Computed values

Si2CN4 (Aea2), (010) biaxial strain, ε = -4.5% by HSE06 → longest center-to-vertex distance in the Si coordination polyhedron 1.709 Å, out-of-plane strain normal to (010) 1.295 %
Ge3SiC2 (Cm), at 2.5 GPa by r²SCAN → longest center-to-vertex distance in the Si coordination polyhedron 1.906 Å, volumetric change -1.873 %
V2CrSi6 (C222) by r²SCAN → longest center-to-vertex distance in the Si coordination polyhedron 2.639 Å
Ag2SiS3 (P21/c), +1% uniaxial strain along [010] by r²SCAN → longest center-to-vertex distance in the Si coordination polyhedron 2.180 Å, average Poisson strain -0.391 %
beta-iron disilicide, (100) biaxial strain, ε = -3% by HSE06 → longest center-to-vertex distance in the Si coordination polyhedron 2.563 Å, out-of-plane strain normal to (100) 1.649 %
ZrCoSi (Pnma) by r²SCAN → longest center-to-vertex distance in the Si coordination polyhedron 2.768 Å
Ru6Al4SiGe (C2/m), ε_[100] = +0.5%, uniaxial by r²SCAN → longest center-to-vertex distance in the Si coordination polyhedron 2.581 Å, average Poisson strain -0.131 %
ordered Sn0.6Si0.1Ge0.3 (Imm2), P = 1 GPa by r²SCAN → longest center-to-vertex distance in the Si coordination polyhedron 2.614 Å, volumetric change -1.835 %
Sc5SiSe4S (C2/m), -3% biaxial strain in the (001) plane by r²SCAN → longest center-to-vertex distance in the Si coordination polyhedron 2.665 Å, out-of-plane strain normal to (001) 1.566 %
VNiSi (Pnma), ε_[001] = -2.4%, uniaxial by r²SCAN → longest center-to-vertex distance in the Si coordination polyhedron 2.552 Å, average Poisson strain 0.786 %
PbSi5 (Fmm2), ε_[100] = -3%, uniaxial by r²SCAN → longest center-to-vertex distance in the Si coordination polyhedron 2.616 Å, average Poisson strain 0.895 %
Sn3Si5C6Ge2 (P3m1), -0.8% biaxial strain in the (0001) plane by r²SCAN+rVV10 (remark: doubtful: a label or description may not fit the structure that was computed) → longest center-to-vertex distance in the Si coordination polyhedron 1.985 Å
MnFe14Si (Cmmm), +1.5% uniaxial strain along [100] by GGA-PBEsol → longest center-to-vertex distance in the Si coordination polyhedron 2.416 Å, average Poisson strain -0.555 %
Si5S6 (C2/m), ε_[100] = -0.8%, uniaxial by r²SCAN → longest center-to-vertex distance in the Si coordination polyhedron 2.769 Å, average Poisson strain -0.036 %
Ti6Si2BC (C2/m), -1% biaxial strain in the (001) plane by r²SCAN → longest center-to-vertex distance in the Si coordination polyhedron 3.313 Å, out-of-plane strain normal to (001) 0.555 %
RuCoNiSi6 (Imm2), P = 6 GPa by r²SCAN → longest center-to-vertex distance in the Si coordination polyhedron 2.884 Å, volumetric change -2.896 %